Calculated properties

An O atom (neighbours Ga at 1.79 Å (which has 3 O), Ga at 1.88 Å (5 O), In at 2.26 Å (6 O); 3.21 Å from the defect) at an O vacancy (charge +1; the missing O was bonded to 2 Ga and 2 Zn; nearest metals Ga at 1.8 Å, Zn at 2.0 Å, Zn at 2.3 Å, Ga at 2.4 Å and Ga at 3.6 Å) in InGaZnO₄ quenched into the amorphous state at 3 K ps⁻¹ was studied in HSE06 on r2SCAN geometries (remark: a learned potential made the glass; this form is never the stable one in HSE06), where its site-projected s spin magnetisation (PAW sphere) equals 0.006 electrons and its p-orbital spin population in the atom's PAW sphere equals 0.046 electrons.